Within r²SCAN, BeTe (F-43m) (+4.5% shear strain between [110] and [001]) is found to have an E$_{strained}$ − E$_{unstrained}$ of 7.483 meV/atom and a shear component of the stress tensor of 2.354 GPa.